Simulation summary

## SiGe (space group P-6m2), +1.2% shear strain between [0001] and [11-20]
PET-OMat-S (machine-learned potential) results
lowest optical phonon at the zone centre (negative if imaginary): 66.32 cm⁻¹

## BaAgZn2 (space group R-3m)
PBEsol results
density of states within about 0.2 eV of the Fermi level: 0.664 states/eV per atom
mean Fermi velocity: 5.175 10⁵ m/s
shear modulus (Hill average): 14.52 GPa
Young's modulus (Hill average): 39.29 GPa
elastic constant C11: 93.12 GPa
elastic constant C12: 45.05 GPa